Calculated properties

With r2SCAN+DMFT at 600 K, paramagnetic, we obtain for Sr7Ni2Pd15 [P-3m1] (double counting: following, bands: r2scan, kelvin: 600) an E_g (DMFT, paramagnetic) of 0.0 eV, a largest long-lived local moment of the paramagnet along a single axis from dynamical mean-field theory of 0.91 Bohr magnetons and a largest instantaneous local magnetic moment along one axis from DMFT of 1.08 Bohr magnetons.